{"compound": "gaseous SiH2(vinyl)", "system": "name: dihydrido(vinyl)silicon", "method": "ωB97M-V without VV10//ωB97X-D3(BJ)", "remark": "not checked against measurements", "isotropic static electronic polarizability [Å³]": 9.05}
{"compound": "gaseous HfFCl2", "system": "name: dichlorofluorohafnium", "method": "ωB97M-V without VV10//ωB97X-D3(BJ)", "remark": "not checked against measurements", "isotropic static electronic polarizability [Å³]": 10.5}
{"compound": "gaseous HfCp", "system": "name: (cyclopentadienyl)hafnium", "method": "ωB97M-V without VV10//ωB97X-D3(BJ)", "remark": "not checked against measurements", "isotropic static electronic polarizability [Å³]": 20.7}
{"compound": "gaseous GaOF", "system": "name: fluorooxogallium", "method": "ωB97M-V without VV10//ωB97X-D3(BJ)", "remark": "not checked against measurements", "isotropic static electronic polarizability [Å³]": 4.52}
{"compound": "gaseous Al(OH)", "system": "name: hydroxoaluminium", "method": "ωB97M-V without VV10//ωB97X-D3(BJ)", "remark": "not checked against measurements", "isotropic static electronic polarizability [Å³]": 6.63}
{"compound": "gaseous GeF4(py)", "system": "name: tetrafluoro(pyridine)germanium", "method": "ωB97M-V without VV10//ωB97X-D3(BJ)", "remark": "not checked against measurements", "isotropic static electronic polarizability [Å³]": 13.5}
{"compound": "gaseous RhOCl", "system": "name: chlorooxorhodium", "method": "ωB97M-V without VV10//ωB97X-D3(BJ)", "remark": "not checked against measurements", "isotropic static electronic polarizability [Å³]": 7.87}
{"compound": "gaseous TaHF3", "system": "name: trifluorohydridotantalum", "method": "ωB97M-V without VV10//ωB97X-D3(BJ)", "remark": "not checked against measurements", "isotropic static electronic polarizability [Å³]": 6.28}
{"compound": "gaseous Zn(OtBu)2", "system": "name: bis(tert-butoxo)zinc", "method": "ωB97M-V without VV10//ωB97X-D3(BJ)", "remark": "not checked against measurements", "isotropic static electronic polarizability [Å³]": 19.7}
{"compound": "gaseous MoCl6", "system": "name: molybdenum hexachloride", "method": "ωB97M-V without VV10//ωB97X-D3(BJ)", "remark": "not checked against measurements", "isotropic static electronic polarizability [Å³]": 22.5}
{"compound": "gaseous SnHI3", "system": "name: hydridotriiodotin", "method": "ωB97M-V without VV10//ωB97X-D3(BJ)", "remark": "not checked against measurements", "isotropic static electronic polarizability [Å³]": 21.9}
{"compound": "gaseous Ga(acac)3", "system": "name: tris(acetylacetonato)gallium", "method": "ωB97M-V without VV10//ωB97X-D3(BJ)", "remark": "not checked against measurements", "isotropic static electronic polarizability [Å³]": 34.9}
{"compound": "gaseous TaCl3I", "system": "name: trichloroiodotantalum", "method": "ωB97M-V without VV10//ωB97X-D3(BJ)", "remark": "not checked against measurements", "isotropic static electronic polarizability [Å³]": 18.1}
{"compound": "gaseous SO(OH)2", "system": "name: sulfurous acid", "method": "ωB97M-V without VV10//ωB97X-D3(BJ)", "remark": "not checked against measurements", "isotropic static electronic polarizability [Å³]": 5.17}
{"compound": "gaseous MoBr(CO)", "system": "name: bromo(carbonyl)molybdenum", "method": "ωB97M-V without VV10//ωB97X-D3(BJ)", "remark": "not checked against measurements", "isotropic static electronic polarizability [Å³]": 13.1}
{"compound": "gaseous Ta(OMe)", "system": "name: methoxotantalum", "method": "ωB97M-V without VV10//ωB97X-D3(BJ)", "remark": "not checked against measurements", "isotropic static electronic polarizability [Å³]": 14.7}
{"compound": "gaseous Sb(OH)3", "system": "name: trihydroxoantimony", "method": "ωB97M-V without VV10//ωB97X-D3(BJ)", "remark": "not checked against measurements", "isotropic static electronic polarizability [Å³]": 7.71}
{"compound": "gaseous InF(OH)", "system": "name: fluoro(hydroxo)indium", "method": "ωB97M-V without VV10//ωB97X-D3(BJ)", "remark": "not checked against measurements", "isotropic static electronic polarizability [Å³]": 6.77}
{"compound": "gaseous MoHCl", "system": "name: chlorohydridomolybdenum", "method": "ωB97M-V without VV10//ωB97X-D3(BJ)", "remark": "not checked against measurements", "isotropic static electronic polarizability [Å³]": 9.40}
{"compound": "gaseous Pd(allyl)", "system": "name: (allyl)palladium", "method": "ωB97M-V without VV10//ωB97X-D3(BJ)", "remark": "not checked against measurements", "isotropic static electronic polarizability [Å³]": 10.5}
{"compound": "gaseous CdF", "system": "name: cadmium monofluoride", "method": "ωB97M-V without VV10//ωB97X-D3(BJ)", "remark": "not checked against measurements", "isotropic static electronic polarizability [Å³]": 6.13}
{"compound": "gaseous TiBr", "system": "name: titanium monobromide", "method": "ωB97M-V without VV10//ωB97X-D3(BJ)", "remark": "not checked against measurements", "isotropic static electronic polarizability [Å³]": 16.6}
{"compound": "gaseous NiH", "system": "name: nickel monohydride", "method": "ωB97M-V without VV10//ωB97X-D3(BJ)", "remark": "not checked against measurements", "isotropic static electronic polarizability [Å³]": 5.64}
{"compound": "gaseous SnClI3", "system": "name: chlorotriiodotin", "method": "ωB97M-V without VV10//ωB97X-D3(BJ)", "remark": "not checked against measurements", "isotropic static electronic polarizability [Å³]": 23.9}
{"compound": "gaseous SbF3", "system": "name: antimony trifluoride", "method": "ωB97M-V without VV10//ωB97X-D3(BJ)", "remark": "not checked against measurements", "isotropic static electronic polarizability [Å³]": 5.43}
{"compound": "gaseous Ga(AsH3)", "system": "name: (arsine)gallium", "method": "ωB97M-V without VV10//ωB97X-D3(BJ)", "remark": "not checked against measurements", "isotropic static electronic polarizability [Å³]": 14.9}
{"compound": "gaseous GeMe3(OSiMe3)", "system": "name: trimethyl(trimethylsiloxy)germane", "method": "ωB97M-V without VV10//ωB97X-D3(BJ)", "remark": "not checked against measurements", "isotropic static electronic polarizability [Å³]": 19.6}
{"compound": "gaseous TeHBr", "system": "name: bromohydridotellurium", "method": "ωB97M-V without VV10//ωB97X-D3(BJ)", "remark": "not checked against measurements", "isotropic static electronic polarizability [Å³]": 9.45}
{"compound": "gaseous V(NH2)2", "system": "name: diamidovanadium", "method": "ωB97M-V without VV10//ωB97X-D3(BJ)", "remark": "not checked against measurements", "isotropic static electronic polarizability [Å³]": 9.49}
{"compound": "gaseous CoF(CO)2", "system": "name: dicarbonylfluorocobalt", "method": "ωB97M-V without VV10//ωB97X-D3(BJ)", "remark": "not checked against measurements", "isotropic static electronic polarizability [Å³]": 8.30}
{"compound": "gaseous ZrHCl3", "system": "name: trichlorohydridozirconium", "method": "ωB97M-V without VV10//ωB97X-D3(BJ)", "remark": "not checked against measurements", "isotropic static electronic polarizability [Å³]": 12.6}
{"compound": "gaseous SbCl3(NH3)", "system": "name: amminetrichloroantimony", "method": "ωB97M-V without VV10//ωB97X-D3(BJ)", "remark": "not checked against measurements", "isotropic static electronic polarizability [Å³]": 14.9}